HSE06+SOC predicts that the AlSb/In0.1875Al0.8125As0.3125Sb0.6875 heterojunction on a (110) InAs substrate has a conduction band step from AlSb to In0.1875Al0.8125As0.3125Sb0.6875 of 0.002 eV, a valence band step from In0.1875Al0.8125As0.3125Sb0.6875 to AlSb of 0.126 eV, a computed bandgap of AlSb of 1.362 eV and a computed bandgap of In0.1875Al0.8125As0.3125Sb0.6875 of 1.489 eV.